First-principles data

compound; symmetry; case; theory; result
Ti2ZnFeO6; R3; -; hybrid DFT (HSE06); largest atomic spin magnetic moment 3.678 μ_B
NiBaTe2O8; R-3; parallel spin alignment; DFT (PBEsol); largest atomic spin magnetic moment 1.473 μ_B
La6IrO12; R-3; -; EV93; largest atomic spin magnetic moment 1.615 μ_B
RuSrTeO6; P312; -2.25% biaxial (0001) strain at constant perpendicular cell length; DFT (PBEsol); "largest atomic spin magnetic moment 1.214 μ_B; energy difference ΔE with respect to the unstrained lattice 15.40 meV/atom; average in-plane stress (tensile positive) -8.142 GPa"